{"formula": "Ni3S", "sg": "C2", "xc": "r²SCAN", "volume [Å^3/atom]": 11.7}
{"formula": "GaMnSrP", "sg": "P4/nmm", "xc": "r2SCAN+rVV10", "volume [Å^3/atom]": 22.0}
{"formula": "Rb4N2Br3", "sg": "C2/c", "xc": "r2SCAN+rVV10", "volume [Å^3/atom]": 34.6}
{"formula": "NiRbI3", "sg": "P6_3/mmc", "xc": "r2SCAN+U+rVV10", "volume [Å^3/atom]": 35.8}